Simulation summary

AlN, layered hexagonal, buckling suppressed by constraint, cation-site dopants Zn (8.33%) and Zr (8.33%) (εxx = εyy = -2% referred to the wurtzite phase's (0001) plane, one SQS realization, Al₄₀Zn₄Zr₄N₄₈) was studied in r2SCAN+rVV10, where its CN_eff(Al) equals 3.3, its mean bond length at Al sites equals 1.789 Å, its CN_eff(Zn) equals 3.1, its mean bond length at Zn sites equals 1.887 Å, its CN_eff(Zr) equals 3.8 and its mean bond length at Zr sites equals 1.985 Å.
the gas-phase protolysis Cu(P(CH3)3)Cp + CH3OH → Cu(P(CH3)3)(CH3O) + CpH was studied in PW6B95-D3(BJ)//ωB97X-D3(BJ) (remark: the same calculation in ωB97M-V missed its lab check on transition metals' reaction enthalpies), where its heat of reaction ΔH at 298 K equals 86.4 kJ/mol.
Within LAK on r2SCAN geometries, an O atom (bonded to 1 In and 3 Zn; 3.37 Å from the defect) at an O vacancy (charge 0; the missing O was bonded to 4 Zn; nearest metals Zn at 1.6 Å, Zn at 1.8 Å, Zn at 1.9 Å, Zn at 2.1 Å and Zn at 3.5 Å) in amorphous indium zinc oxide with an atomic In:Zn ratio of 1:3 (remark: such values missed their lab check; a learned potential made the glass) is found to have a NQCC C_Q for ¹⁷O of 1.93 MHz.
the aqueous cleavage of the Si-O bond of SiF3-OSi(OH)3 (a cluster model of SiO2) by water (1 further explicit water, in pure water, associative path) was studied in PBE0-D3(BJ)/SMD//B3LYP-D4 (remark: this method missed its lab check), where its reactant-complex free energy at 25 °C, referenced to the free reactants equals 4.1 kJ/mol, its ΔG_TS1 relative to the sum of the isolated reactants (Si–O bond making, T = 25 °C) equals 22.5 kJ/mol, its relative free energy ΔG of the adduct IM1 at 25 °C (separated reactants taken as zero) equals 14.5 kJ/mol, its ΔG of TS2 vs. separated reactants (H transfer, 25 °C) equals 28.1 kJ/mol, its ΔG of the second intermediate vs. separated reactants (adduct, 25 °C) equals 23.8 kJ/mol and its ΔG(INT3, adduct) vs. separated reactants at 25 °C equals 31.3 kJ/mol.
A titanium dopant on a molybdenum site in 2H-MoS₂ (space group P6₃/mmc, #194) (2H polytype, at the measured lattice, charge 0, atom: Ti with 6 S at 2.40 to 2.41 Å, part of the defect) was studied in PBEsol ΔSCF on r2SCAN geometries (remark: such values missed their lab check, which had only other elements; less sure, as charge may have moved towards the hole), where its Ti 2p binding energy minus that of titanium substituting for molybdenum in charge state -2 equals 0.77 eV.
Within HSE, Sb in the Ge dangling-bond site backed by two Ge and one O, near the interface between Al₂O₃ and Ge(001) (0.8 Å into the germanium from its upper (001) interface with Al₂O₃ (interface 1)) (remark: one site in one model) is found to have a net magnetic moment (spin only) in charge state -1 of 1 μ_B, a nearest-neighbour distance of the Sb atom (Sb–Ge), q = -1 of 2.609 Å, an IAO atomic charge of Sb for the defect in charge state -1 of 0.27 e and a highest Hirshfeld atomic spin density, on Sb, q = -1 of 0.56 μ_B.
Within r²SCAN, interstitial-type O defect near the boundary of non-crystalline Al₂O₃ on non-crystalline In₃GaZn₂O₈ (interface 1, depth 2.3 Å (a-Al₂O₃), coordinated by 2 O at charge +2 and by 1 Al, 1 In, 1 Zn at charge -2) (remark: one site in one model; a metastable level in HSE06; the glass itself may hold the carrier; the defect moves or rebonds away from this site; its depth differs with its charge; the same calculation in HSE06 missed its lab check) is found to have a 0/-1 CTL referenced to the VBM of amorphous In₃GaZn₂O₈ of 0.81 eV.
An O atom (bonded to 4 Zn; 2.58 Å from the defect) at interstitial H (charge -1; as H on metal; nearest metals Zn at 1.8 Å, Zn at 1.8 Å, Zn at 2.6 Å, Zn at 2.8 Å and Zn at 2.8 Å) in amorphous gallium zinc oxide with an atomic Ga:Zn ratio of 1:5 was studied in r²SCAN (remark: not checked against measurements; a learned potential made the glass; usually not the lowest form at this charge; without the cell's charged background, about 0.2 eV higher per unit of positive charge; with the core hole its sign may differ), where its initial-state O 1s core-level binding energy shift relative to the O average in the defect-free film equals -0.13 eV and its initial-state ΔBE(O 1s) vs. the same atom without the defect equals -0.33 eV.
An oxygen interstitial complexed with an aluminum dopant on a zinc site in InGaZnO₄ (space group P2/m, #10) (cation-ordered structure, total magnetic moment 0 μB for q = +1 and 1 μB for q = 0, metastable configuration at q = +1) was studied in r²SCAN (remark: a lower electronic state was found; one charge is never the lowest (negative U); from an extrapolated curve; such values missed their lab check), where its Franck–Condon energy EFC in final charge state 0, from the ground-state geometry of initial charge state +1 equals 3.37 eV.
the gas-phase ion-pair formation e⁻ + ScEt2(NH2) → ScEt2⁺ (rearranged) + NH2⁻ + e⁻ was studied in PBE0-D3(BJ)//ωB97X-D3(BJ) (remark: not checked against measurements), where its thermochemical reaction threshold ΔE(0 K) equals 9.03 eV.
an O vacancy near the interface of amorphous HfO2 on amorphous In2O3 (2.0 Å into the amorphous HfO2 from interface 1, at a site bonded to 3 Hf + 1 In) was studied in HSE (remark: one site in one model), where its net magnetic moment (spin only) in charge state +2 equals 0.00 μ_B and its shortest In-Hf internuclear distance across the vacancy with the defect in charge state +2 equals 3.09 Å.
Within CCSD(T)//ωB97X-D3(BJ), the process TiCl₃(NSi₂H₆)(g) + e⁻ → TiCl₂(NSi₂H₆)⁺(g, rearranged) + Cl(g) + 2e⁻ (remark: not checked against measurements; some of this molecule's thresholds have a large triples correction) is found to have a thermochemical reaction threshold ΔE(0 K) of 11.39 eV.